Formula; Case; Theory; Se–OH Wiberg bond index (min); Maximum selenium–hydroxide bond order (Wiberg)
aqueous [Se(OH)₃]⁺ ion; trigonal pyramidal, spin multiplicity 1; ωB97M-V/SMD//B3LYP-D4 with no outer waters; 0.89; 0.93